Formula & Case & Functional & Ir 4f7/2 core-level binding energy relative to EF (calibrated against one experimental peak) [eV] & Iridium 4f7/2 core-electron binding energy shift (ΔCEBE) from the same level in the substrate [eV] & Ir 4f7/2 initial-state shift vs. the substrate line [eV] & Screening component of the substrate-referenced iridium 4f7/2 binding-energy shift [eV] \\
\hline
adsorbate-free Ir(111) & surface Ir atom (bonded to 9 Ir, and to C of the adsorbate; 0.1 Å above the adsorbate-free surface's top heavy atom; one of 2 alike) beside intact adsorbed C2H2, adsorbate coverage of 0.98 per nm² & r2SCAN ΔSCF on r2SCAN+rVV10 geometries & 60.60 & -0.21 & -0.33 & 0.12 \\